Computed values

| compound | symmetry | case | method | remark | result |
|---|---|---|---|---|---|
| MgO | Fm-3m | nearest-neighbor Al_Mg–V_Mg pair, charge 0, spin 1/2, about Cs symmetry, nucleus: O with 6 Mg at 2.08 to 2.16 Å, 2.92 Å from the atom with the most spin, mean of 2 alike | DD-PBE0 on HSE06 geometries | HSE06, which gave the structure, may spread the hole too far; its structure isn't quite that of the measured centre | isotropic ¹⁷O HFCC -2.77 MHz; ¹⁷O anisotropic HFCC A_aniso (A∥ = A_iso + 2A_aniso) -4.44 MHz; oxygen-17 quadrupole coupling constant (QCC) -0.65 MHz; net unpaired spin inside the atomic Voronoi polyhedron 0.023 electrons |
| H3PO4-induced splitting of SiF3-OSiH3 (SiO2 model cluster) at its Si–O bond with H3O⁺ as co-reactant under aqueous conditions | - | 3 further explicit waters, etchant at 1 mol/L, its parts already together, associative path | LC-ωPBE-D3(BJ)/SMD//B3LYP-D4 | this method missed its lab check | G_rel of the reactant complex (RC) at 25 °C, with the infinitely separated reactants set to zero 34.6 kJ/mol; activation free energy from the separated reactants to the first transition state (Si–O bond formation) at 25 °C 43.5 kJ/mol; G(first intermediate, adduct) − G(separated reactants) at 25 °C 22.5 kJ/mol; Gibbs free energy of the second transition state (H transfer) relative to the separated reactants at 25 °C 41.1 kJ/mol; ΔG of the second intermediate vs. separated reactants (adduct, 25 °C) 40.3 kJ/mol; relative Gibbs energy of the post-reaction complex (25 °C, separated reactants as zero) 32.3 kJ/mol |